Crystal, Symmetry, System, Theory, Remark, Work function [eV]
Mg3Y3Pt2Al, P-62m, "(10-10) surface, 19.3 Å film", r²SCAN, -, 3.2
FeIr₄Zn, -, "(110) film, around 8 angstroms thick, outermost iron swapped out for osmium", BEEF-vdW, -, 5.5
TaRhSi, Pnma, "(100) surface, 9.5 Å film", LDA, -, 5.0
TaW₅Mo₄, "P4/mmm, tetragonal", "(110) surface, 6.7 Å thick film", BEEF-vdW, -, 4.9
Mn3Fe5, R-3m, "(11-20) surface, 6.1 Å film", r²SCAN, doubtful, 4.0
MnGa₁₂, "Im3̄, cubic", "(001) surface, 7.5 Å thick film", PBEsol, -, 4.2
TiGa, "I4₁/amd, tetragonal", "(001) surface, 19.2 Å thick film", PBEsol, -, 3.7
Nb₈Ir, "I4/mmm, tetragonal", "(100) surface, 9.7 Å thick film", r²SCAN, -, 3.7
Sc₂ZrN₂, "R3̄m, rhombohedral", "(112̄0) surface, 9.6 Å thick film", HSE06, -, 3.0
ScZrRu₂, "Fm3̄m, cubic", "(110) surface, 9.0 Å thick film", r2SCAN+rVV10, -, 4.2
CaYPt4In2, P-6m2, "(11-20) surface, 4.5 Å film", r²SCAN, -, 3.8
AgAs₂, "P2₁/c, monoclinic", "(001) surface, 11.5 Å thick film", HSE06, -, 5.2
Hf₂VS₄Te₂, -, "neutral vanadium-on-Te antisite defect in a sheet, simulation box of 27 atoms", r2SCAN+D3(BJ), doubtful, 5.1
Hf₂ZnC, -, "(10-10) film, thickness: approx. 8 Å, indexing: ordered cell, substitution: Sn for outermost Zn", LDA, -, 3.9
Sn2Te3, R-3m, "sheet, 1 layer", LDA, -, 5.0
Ta₂AlO₆, "P4₂/mnm, tetragonal", "(001) surface, 4.5 Å thick film", r2SCAN+SOC, "doubtful: a missing or small moment may come from starting with too little spin, or none", 4.3
WMoCr, P4/nmm, "(100) surface, 7.6 Å film", r²SCAN, -, 4.0
indium(I) selenide, "P6₃/mmc, hexagonal", "(0001) surface, 16.9 Å thick film", r2SCAN+SOC, -, 3.5
Ga6Sn, P4/nbm, "(101) surface, 7.1 Å film", PBEsol, -, 4.1
FeAs₄, "C2/m, monoclinic", "(001) surface, 9.3 Å thick film", OFR2, -, 4.8
TaPdTe₂, "P2₁/c, monoclinic", "sheet, 1 monolayer", r2SCAN+D3(BJ), -, 4.4
La₄Sc, "I4/mmm, tetragonal", "(110) surface, 7.7 Å thick film", r²SCAN, -, 2.8
TiAuZn₂, -, "(110) film, around 9 angstroms thick, outermost zinc swapped out for silver", HSEsol, -, 4.6
TaNbWMo, F-43m, "(110) surface, 9.1 Å film", PBEsol, -, 4.7
CoSeBr, "Pmmn, orthorhombic", "sheet, 2-layer", HISS, doubtful: this k-mesh is coarse for a metal, 7.1
Sc5Pd4Al, P4/mmm, "(101) surface, 9.7 Å film", WC, -, 3.3
Pt₅Au, "P4/mmm, tetragonal", "(110) surface, 7.9 Å thick film", HSE06, -, 5.6
ordered Hf₂Ge₀.₅Si₀.₅, "I422, tetragonal", "(100) surface, 6.5 Å thick film", PBEsol, -, 3.1
La2NiGaSi2, Imm2, "(100) surface, 6.2 Å film", HSE06, -, 3.7
MoCoNi₂, "I4/mmm, tetragonal", "(100) surface, 3.5 Å thick film", HSE06, -, 4.7
BaPdAg₂, "R3̄m, rhombohedral", "(112̄0) surface, 9.3 Å thick film", HSEsol, -, 3.3
Fe₅PtPd₄, "P4/mmm, tetragonal", "(101) surface, 10.6 Å thick film", r²SCAN, -, 4.3